Q: What does LDA give for PtFeTi2Sb2(110) (I-42d) (film thickness 8.5 Å) (remark: doubtful: it includes the strain energy of another functional's geometry)?
A: The E_surf is 1.94 J m⁻².

Q: What does PBEsol give for a neutral missing hydrogen atom in AcBeGeH (P3m1) (36-atom supercell, elemental reference states)?
A: The formation energy E_f is 1.05 eV.

Q: What does r2SCAN give for a neutral missing cobalt atom in Al4PtCoRu2 (Cmmm) (32-atom supercell, elemental reference states)?
A: The formation energy E_f is 1.30 eV.

Task: estimate the PBEsol result for a (11-20) slab of AlCu2Ca (approximately 10 Å thick).
Answer: electronic DOS in a window of about ±0.2 eV centered on the Fermi energy 0.567 states/eV per atom

Task: estimate the SG4 result for ruthenium substituting for vanadium in A15 CoV3 (substituted fraction x = 1/24) (remark: doubtful: it includes the strain energy of another functional's geometry).
Answer: ΔE_sub -0.02 eV

Q: What does PET-OMAD-S (machine-learned potential) give for the (110) surface of Sc5Al3 (P4/mmm) (4.4 Å film)?
A: The E_surf is 1.23 J m⁻².

Task: estimate the MGGAC result for rhodium substituting for magnesium in B3 magnesium selenide (Rh doping level: 3.7%).
Answer: net magnetic moment of the simulation cell (spin only) 2.996 Bohr magnetons and largest atomic spin magnetic moment 2.092 Bohr magnetons

Q: What does PBEsol give for fluorite-type In2Pt(311) (film thickness 7.7 Å)?
A: The electronic DOS in a window of about ±0.2 eV centered on the Fermi energy is 0.517 states/eV per atom.

Task: estimate the HSE06 result for a neutral missing antimony atom (next to 2 Fe and 8 Zr) in FeZr10Sb5 (C2) (32-atom supercell, elemental reference states) (remark: doubtful: it includes the strain energy of another functional's geometry).
Answer: formation energy E_f 4.79 eV

Task: estimate the PBEsol result for Al3Pd4Zr (R-3m).
Answer: electronic DOS in a window of about ±0.4 eV centered on the Fermi energy 0.541 states/eV per atom

Q: What does rVV10+U give for UNa2O3(010) (C2/m) (film thickness 15.3 Å)?
A: The magnetization M is 0.33 μ_B/atom.

Q: What does SCAN+rVV10 give for a neutral copper antisite on the arsenic site (3-fold site) in Zn2Cu2Sr3As4 (P-3m1) (33-atom supercell, elemental reference states) (remark: doubtful: it includes the strain energy of another functional's geometry)?
A: The formation energy E_f is 3.54 eV.

Q: What does r2SCAN give for Ti2NbSiC4(11-20) (P3m1) (film thickness 8.1 Å)?
A: The work function Φ is 3.49 eV.

Task: estimate the r2SCAN result for MoNi14Ga (P4/mmm).
Answer: electronic DOS in a window of about ±0.4 eV centered on the Fermi energy 0.998 states/eV per atom, spin polarization around the Fermi energy -56.89 % and largest atomic spin magnetic moment 0.959 Bohr magnetons

Task: estimate the HSE06 result for Zr2HfN(11-20) (R-3m) (film thickness 4.8 Å).
Answer: electronic DOS in a window of about ±0.2 eV centered on the Fermi energy 0.645 states/eV per atom

Task: estimate the HSE06 result for Rh3Ir7(010) (C2/m) (film thickness 3.8 Å) (remark: doubtful: it includes the strain energy of another functional's geometry).
Answer: E_surf 3.12 J m⁻²